With PET-MAD-S 1.6 (machine-learned potential), we obtain for Al5P3N2 [R3m] a lowest optical phonon at the zone centre (negative if imaginary) of 82.71 cm⁻¹.

With r²SCAN, we obtain for B2 MgAu [Pm-3m] a density of 10.53 g/cm³, a mean distance to the nearest neighbour of 2.830 Å, a lattice constant a of 3.268 Å and a mean distance from the Au site to its 8 nearest neighbours of 2.830 Å. In experiments on it, a = 3.266 Å (CsCl type (B2)).

With SCAN, we obtain for rhombohedral ordered In0.2Ga0.8P [R3m, No. 160] a hole mass (harmonic mean over directions) of 0.274 m_e.

Calculations on trigonal ordered In0.75Ga0.25N [P3m1, No. 156] with MACE-MPA-0 (machine-learned potential) yield a formation energy of -0.06 eV/atom.